Simulation summary

Task: estimate the r2SCAN on PBEsol geometries result for oxygen atoms inserted at random interstitial positions in ZrSi2 (zirconium silicide) (Cmcm) (2.9 defects per 100 lattice sites).
Answer: g(EF), electronic density of states per atom at the Fermi level 0.23 states/(eV atom)

Q: What does RPBE on rescaled r2SCAN geometries give for a free-standing (110) nanofilm (thickness 0.67 nm) of Rh (Fm-3m) (thickness: 5 atomic layers, adsorbate: F (ordered, top side only), coverage: 9.8 atoms/nm²) (remark: functionals differ widely on its moments)?
A: The Fermi-level DOS normalized per conductor atom is 2.01 states/(eV atom).

Q: What does DFT (PBEsol) give for antisite disorder in CuAl (C2/m) (long-range order parameter 0.00, where 1 is ordered and 0 random) (remark: the lattice partly rebuilt itself on relaxing; a cell changed shape, which a film might not allow; not fully relaxed)?
A: The g(EF), electronic density of states per atom at the Fermi level is 0.27 states/(eV atom) and the E − E_perfect per atom is 0.129 eV/atom.

Task: estimate the LDA on PBEsol geometries result for randomly distributed substitutional Al on Cu sites in intermetallic CuAl2 (I4/mcm) (defect-to-lattice-site ratio 6.2:100, corresponding to 19% of the copper positions).
Answer: g(EF), electronic density of states per atom at the Fermi level 0.29 states/(eV atom)

Q: What does r2SCAN on PBEsol geometries give for randomly distributed substitutional Al on Li sites in intermetallic Al3Li (Pm-3m) (defect-to-lattice-site ratio 5.8:100, corresponding to 23% of the lithium positions)?
A: The g(EF), electronic density of states per atom at the Fermi level is 0.34 states/(eV atom).

Task: estimate the r2SCAN on PBEsol geometries result for randomly placed Ru atoms on Si sites in RuSi (Pm-3m) (6.1 per 100 lattice sites, or 12% of the Si sites).
Answer: g(EF), electronic density of states per atom at the Fermi level 0.29 states/(eV atom)

Task: estimate the DFT (PBEsol) result for disorder due to antisite defects in intermetallic Os2Al3 (I4/mmm) (long-range order parameter 0.00, where 1 is ordered and 0 random, begun with parallel moments) (remark: the lattice partly rebuilt itself on relaxing; a cell changed shape, which a film might not allow).
Answer: g(EF), electronic density of states per atom at the Fermi level 0.45 states/(eV atom) and E − E_perfect per atom 0.303 eV/atom

Task: estimate the r2SCAN meta-GGA result for a free-standing 1.18 nm diameter [111] nanowire of Mo (Im-3m) (19 atoms per repeat).
Answer: g(EF), electronic density of states per atom at the Fermi level 0.934 states/(eV atom)

Task: estimate the DFT (PBEsol) result for randomly placed interstitial C atoms in Ru (P63/mmc) (3.1 per 100 lattice sites).
Answer: g(EF), electronic density of states per atom at the Fermi level 0.82 states/(eV atom)

Q: What does PBEsol + non-self-consistent spin-orbit coupling on rescaled r2SCAN geometries give for an unsupported nanowire of diameter 1.69 nm with its axis along [110], made of Ir (Fm-3m) (43 atoms per unit cell)?
A: The g(EF), electronic density of states per atom at the Fermi level is 1.16 states/(eV atom).

Q: What does r2SCAN on PBEsol geometries give for disorder due to antisite defects in intermetallic Mo3Al (Pm-3n) (degree of long-range order η = 0.50, 1 for perfect order, 0 for a random alloy)?
A: The g(EF), electronic density of states per atom at the Fermi level is 0.60 states/(eV atom) and the E − E_perfect per atom is 0.187 eV/atom.

Task: estimate the LDA on PBEsol geometries result for disorder due to antisite defects in MoSi2 (molybdenum silicide) (I4/mmm) (degree of long-range order η = 0.90, 1 for perfect order, 0 for a random alloy) (remark: run without spin, though such a defect may be magnetic).
Answer: g(EF), electronic density of states per atom at the Fermi level 0.25 states/(eV atom) and E − E_perfect per atom 0.157 eV/atom

Q: What does RPBE on rescaled PBEsol geometries give for an unsupported nanowire of diameter 0.96 nm with its axis along [100], made of intermetallic CoAl (Pm-3m) (18 atoms per unit cell, composition Al9Co9)?
A: The g(EF), electronic density of states per atom at the Fermi level is 0.535 states/(eV atom).

Q: What does RPBE on rescaled r2SCAN geometries give for a free-standing 0.56 nm thick (001) film of NiSi (Pnma) (8 atomic layers, both faces Si-terminated and cut 0.59 Å above the next Ni layer) (remark: a slightly lower magnetic state may exist)?
A: The g(EF), electronic density of states per atom at the Fermi level is 0.587 states/(eV atom).

Q: What does RPBE on rescaled r2SCAN geometries give for an unsupported nanowire of diameter 0.84 nm with its axis along [2-1-10], made of NbSi2 (niobium silicide) (P6222) (18 atoms per unit cell, composition Nb6Si12) (remark: partly reconstructed from the ideal cut)?
A: The g(EF), electronic density of states per atom at the Fermi level is 0.400 states/(eV atom).

Q: What does r2SCAN meta-GGA give for a free-standing (001) nanofilm (thickness 1.83 nm) of intermetallic TiAl (P4/mmm) (slab of 9 atomic layers with two Al-terminated surfaces, Miller indices based on the 4-atom cell)?
A: The g(EF), electronic density of states per atom at the Fermi level is 0.641 states/(eV atom).

Q: What does PBEsol on rescaled r2SCAN geometries give for a free-standing (100) nanofilm (thickness 1.04 nm) of intermetallic RhAl (Pm-3m) (7 atomic planes, top and bottom surfaces terminated by aluminum) (remark: the relaxation wasn't fully converged; functionals differ widely on its moments)?
A: The g(EF), electronic density of states per atom at the Fermi level is 0.760 states/(eV atom).

Q: What does r2SCAN meta-GGA give for a free-standing 1.24 nm thick (100) film of CoSi2 (Fm-3m) (9 atomic layers, both faces Si-terminated, with 7.1 H atoms/nm² adsorbed in an ordered layer on the top face)?
A: The Fermi-level DOS normalized per conductor atom is 0.365 states/(eV atom).

Q: What does PBEsol on rescaled r2SCAN geometries give for a free-standing 0.73 nm thick (111) film of W (Im-3m) (8 atomic layers) (remark: functionals differ widely on its moments)?
A: The g(EF), electronic density of states per atom at the Fermi level is 1.57 states/(eV atom).

Q: What does PBEsol on rescaled r2SCAN geometries give for an unsupported nanowire of diameter 0.44 nm with its axis along [111], made of intermetallic RuAl (Pm-3m) (6 atoms per unit cell, composition Al3Ru3)?
A: The g(EF), electronic density of states per atom at the Fermi level is 0.603 states/(eV atom).

Q: What does PBEsol on rescaled r2SCAN geometries give for an unsupported nanowire of diameter 0.43 nm with its axis along [100], made of Ru2Si (ruthenium silicide) (Pnma) (6 atoms per unit cell, composition Ru4Si2)?
A: The g(EF), electronic density of states per atom at the Fermi level is 1.01 states/(eV atom).

Q: What does PBEsol on rescaled r2SCAN geometries give for a free-standing (111) nanofilm (thickness 0.48 nm) of Ta (Im-3m) (5-atomic-layer-thick film) (remark: functionals differ widely on its moments)?
A: The g(EF), electronic density of states per atom at the Fermi level is 1.12 states/(eV atom).

Q: What does PBEsol on rescaled r2SCAN geometries give for an unsupported nanowire of diameter 0.48 nm with its axis along [2-1-10], made of TaSi2 (tantalum silicide) (P6222) (6 atoms per unit cell, composition Ta2Si4) (remark: partly reconstructed from the ideal cut)?
A: The broadened density of states at the Fermi level (EF in the band gap) is 0.359 states/(eV atom).

Task: estimate the r2SCAN on PBEsol geometries result for randomly placed Cl atoms on N sites in ZrN (Fm-3m) (5.8 per 100 lattice sites, or 12% of the N sites).
Answer: g(EF), electronic density of states per atom at the Fermi level 0.34 states/(eV atom)

Q: What does r2SCAN on rescaled PBEsol geometries give for a free-standing 0.49 nm thick (11-20) film of Co (P63/mmc) (4 atomic layers)?
A: The g(EF), electronic density of states per atom at the Fermi level is 0.920 states/(eV atom).

Q: What does r2SCAN on PBEsol geometries give for randomly distributed Al vacancies in intermetallic ZrAl (Cmcm) (defect-to-lattice-site ratio 6.2:100, corresponding to 12% of the aluminum positions) (remark: run without spin, though such a defect may be magnetic)?
A: The g(EF), electronic density of states per atom at the Fermi level is 0.73 states/(eV atom).

Q: What does PBEsol on rescaled r2SCAN geometries give for a free-standing 0.56 nm thick (10-10) film of MoP (P-6m2) (4 atomic layers, unlike faces with the top one P-terminated)?
A: The g(EF), electronic density of states per atom at the Fermi level is 0.564 states/(eV atom).

Task: estimate the DFT (PBEsol) result for randomly placed Si vacancies in WSi2 (I4/mmm) (5.8 per 100 lattice sites, or 9% of the Si sites).
Answer: g(EF), electronic density of states per atom at the Fermi level 0.40 states/(eV atom)

Q: What does LDA on PBEsol geometries give for randomly distributed Ni vacancies in Ni3Si (nickel silicide) (Pm-3m) (defect-to-lattice-site ratio 5.8:100, corresponding to 8% of the nickel positions)?
A: The g(EF), electronic density of states per atom at the Fermi level is 0.44 states/(eV atom).

Q: What does RPBE on rescaled PBEsol geometries give for a free-standing (111) nanofilm (thickness 4.07 nm) of Pt (Fm-3m) (18-atomic-layer-thick film)?
A: The g(EF), electronic density of states per atom at the Fermi level is 2.27 states/(eV atom).

Task: estimate the DFT (PBEsol) result for randomly distributed substitutional Al on Lu sites in intermetallic Al3Lu (Pm-3m) (defect-to-lattice-site ratio 5.8:100, corresponding to 23% of the lutetium positions).
Answer: g(EF), electronic density of states per atom at the Fermi level 0.37 states/(eV atom)

Q: What does r2SCAN on PBEsol geometries give for randomly placed Al atoms on Ti sites in Al3Ti (I4/mmm) (D022 structure, 6.2 per 100 lattice sites, or 25% of the Ti sites)?
A: The g(EF), electronic density of states per atom at the Fermi level is 0.40 states/(eV atom).